DFT results

Crystal  Symmetry  System  Theory  Remark  Result
a-In-Ga-O (cation ratio In:Ga = 1:1)  -  O atom (bonded to 2 In and 1 Ga; 3.40 Å from the defect) at an O vacancy (charge +2; the missing O was bonded to 1 In and 2 Ga; nearest metals Ga at 1.8 Å, In at 1.9 Å, Ga at 2.9 Å, Ga at 3.2 Å and In at 3.7 Å)  r²SCAN  such values missed their lab check; a learned potential made the glass  ¹⁷O NMR quadrupolar coupling parameter C_Q 4.85 MHz; electric field gradient asymmetry parameter 0.44
SiO2 on Si0.5Ge0.5(001) strained to the silicon lattice  -  Si dangling bond (backed by two Si and one Ge, a model of the Pb1 centre) near the interface, 1.0 Å into the Si0.5Ge0.5 from interface 1, total charge -1, reaction: Si-H + H in a bond of the channel → bare Si + H2  r2SCAN + transition-state theory with a kT/h prefactor  one path at one site in one model; the bonds that change differ from those named; the same calculation in HSE06 missed its lab check  common logarithm of the forward rate coefficient in s⁻¹, with zero-point correction, at 125 °C 0.2; common logarithm of the forward rate coefficient in s⁻¹, with zero-point correction, at 400 °C 5.6
bulk SnF4  I4/mmm  etch reaction SnF4(s) + 4 Htfac(g) → Sn(tfac)4(g) + 4 HF(g) (tfac = trifluoroacetylacetonate)  r2SCAN+rVV10  -  net reaction energy per atom removed 1.99 eV
perovskite BaZrO3 with 1 Cd for Ba in 8 formula units  -  stress-free, space group Pm, pseudocubic axes a ≤ b ≤ c, single domain at 0 K and fixed strain  r2SCAN+rVV10 with PBEsol's Born charges and ε∞  this method missed its lab check; the cell is polar, so this may be a frozen ferroelectric's response  lowest principal static dielectric constant 35.1; intermediate principal static dielectric constant 38.6; highest principal value of the static permittivity tensor 39.7
YAG (YAG)  Ia-3d, no. 230  Ta interstitial  r2SCAN with HSE06 band edges  a lower state may be missing; spin-orbit coupling matters here, and is left out; less sure for a partly filled d or f shell; a charge may not be stable; the host's gap may be too narrow  (1+/0) donor level above the valence band 5.53 eV; (1+/0) donor level below the conduction band 0.72 eV; (0/1−) acceptor level above the valence band 5.76 eV; (0/1−) acceptor level below the conduction band 0.49 eV
N2O(ads) → N2(ads) + O(ads) on Rh(111) at an O precoverage of 9.9 nm⁻²  -  1.01 nm² cell  r2SCAN+rVV10//rev-vdW-DF2  the same calculation in rev-vdW-DF2 missed its lab check on clean surfaces' barriers; the layer rearranges into a higher form than its reference, and a lower one may exist; the barrier may be far too high, as the path may not begin at the reactant's lowest pose; the search may have missed a lower arrangement of the layer; the slab's lower magnetic state isn't used  reverse activation energy relative to the separately adsorbed products 2.56 eV
α-cristobalite SiO2(101) with 4.9 single silanols per nm²  -  O atom (in C3H9O4Si; bonded to O and Si; accepting an H bond from O) of the adsorbed product of the step O-SiHMe(OEt)* + O3 → O-SiMe(OEt)(OOOH)* (earlier: SiHMe(OEt)2 binds at O-H and loses OEt as EtOH), coverage 0.61 per nm²  r2SCAN ΔSCF on r2SCAN+rVV10 geometries  its lab check passed, but had no case like this; the product may have lower forms  ΔBE_initial(O 1s) vs. substrate peak 1.41 eV
interstitial F at the Si-terminated NiSi2(111)/N-terminated TiN(111) coincidence interface  -  one solute atom per 0.88 nm², matched at 7:12 surface cells, rotated by 10.9°, TiN strained by -2.8% and -2.8%  RPBE  the same calculation in r2SCAN missed its lab check; an idealized interface, with no sites tried inside the TiN; the fracture surfaces are metastable; the conductor would break within itself first  Rice-Wang change in cleavage work per impurity atom (negative when embrittling), impurity left on the TiN side of the cleaved interface -1.48 eV
lone gallium adatom on suspended monolayer graphene with a subnanometre one-ring pore (six C atoms removed) whose 6 edge atoms are each capped by one fluorine atom  -  -  rev-vdW-DF2 on r2SCAN+rVV10 geometries  the same calculation in r2SCAN+rVV10 missed its lab check; a lower state that displaces an atom of the sheet isn't counted  binding energy at the most stable site, relative to the free atom (positive = bound) 0.90 eV; energy of the most strongly bound site measured from the adatom state on the pristine sheet 0.12 eV
N_O + H near the interface of amorphous SiO2 on amorphous InGaZnO4  -  6.5 Å into the amorphous InGaZnO4 from interface 1  TASK  one site in one model; one charge is only metastable; the glass itself may hold the carrier; the passivant doesn't stay bonded at the defect; includes a wider rearrangement of the stack; an unsure charge correction; the same calculation in HSE06 missed its lab check  defect level (+5/+4) above E_V of a-InGaZnO4 2.56 eV
bare (110)-oriented tungsten surface  -  surface W atom (bonded to H and 10 W, and to C and Mo of the adsorbate; 0.1 Å above the adsorbate-free surface's top heavy atom) beside intact adsorbed Mo(C6H6)2, coverage 0.88 per nm²  r2SCAN on r2SCAN+rVV10 geometries  partly dissociated, with a bond stretched by over 18%  Q_Bader of W (ground state) 0.16 e; Bader charge of W with the core hole (hole charge included) -0.43 e
beta-Si3N4  P63/m  interstitial P, charge +2, 1 unpaired electron, no free-carrier scattering, 1e20 defects/cm³, averaged over directions  PBEsol (partly with r2SCAN force constants) + T-matrix and Boltzmann transport  the same calculation in r2SCAN missed its lab check on dopants that give free carriers; the defect's scattering is probably a little low; leaves out scattering by the defect's spin or reorientation; this method makes the pure crystal's conductivity far too high  added lattice thermal resistivity Δ(1/κ_L) at 300 K 5.6 m K/kW
Si–O bond scission in SiF3-OSiH3, a molecular model of SiO2, via acidic hydrolysis with H3O⁺ in water  -  6 further explicit waters, etchant at 1 mol/L, associative path  ωB97M-V/SMD//B3LYP-D4  this method missed its lab check; rough, as its top isn't a saddle; probably too high, as the hydronium must stay beside the bond  ΔG‡(25 °C, largest rise from reactants or any earlier minimum) 42.5 kJ mol⁻¹; base-10 logarithm of the per-bond Eyring rate in s⁻¹ at 25 °C and an etchant concentration of 1 mol L⁻¹ 5.3; per-bond log_10(k_TST/L mol⁻¹ s⁻¹) at 25 °C in the dilute limit 5.3
Mo(110)-(2×1)-O (θ = 1/2, 3-fold hollow sites)  -  Hf atom (bonded to 10 C and 2 Cl, and to O of the surface) of intact adsorbed HfCp2Cl2, coverage 0.89 per nm²  r2SCAN+rVV10  -  shortest Hf–C bond 2.48 Å; largest bond length d(Hf–C) 2.55 Å; shortest Hf–Cl bond 2.64 Å; largest bond length d(Hf–Cl) 2.78 Å; Hf–O bond length to the surface 2.15 Å; height h above the top non-H atom of the adsorbate-free slab 2.3 Å
B3 aluminum antimonide  -  Si interstitial, charge +2, no free-carrier scattering, 1e20 defects/cm³  r2SCAN + T-matrix and Boltzmann transport  this method missed its lab check on dopants that give free carriers; the defect's scattering is probably a little low  lattice thermal conductivity at 300 K with a boundary scattering length of 20 nm 4.10 W m⁻¹ K⁻¹; lattice thermal conductivity at 300 K with a boundary scattering length of 100 nm 8.15 W m⁻¹ K⁻¹; lattice thermal conductivity at 300 K with a boundary scattering length of 1000 nm 15.4 W m⁻¹ K⁻¹
ordered Mg0.75Cd0.25Te  P-43m, no. 215  O-on-Te substitution, an ordered alloy, in the growth that favours it most, with chemical potentials relative to the elements of -5.03 eV for O and -1.03 eV for Te  r2SCAN+rVV10 with HSE06 band edges  not checked against measurements  defect formation energy at the valence band maximum (q = +1) 2.17 eV; defect formation energy at the valence band maximum (q = 0) 2.25 eV; defect formation energy at the valence band maximum (q = -1) 4.75 eV; defect formation energy at the valence band maximum (q = -2) 7.37 eV; defect formation enthalpy with the Fermi energy at midgap 2.25 eV